DFT results

Formula & Space group & Case & Method & Remark & Result \\
\hline
S$_5$V$_2$ & P2/m & at 1.5 GPa & r2SCAN & doubtful: it includes the strain energy of another functional's geometry & H − H(I4/mmm) -175.2 meV/atom \\
Li$_2$Se$_2$V & P$\bar{4}$m2 & spins alternating (001) planes & PBEsol & - & density of electronic states g(E) within roughly 0.4 eV on either side of the Fermi level 0.452 states/eV per atom; max. atomic spin moment m$_s$ 2.478 Bohr magnetons; relative energy vs. FM start 4.89 meV per V atom \\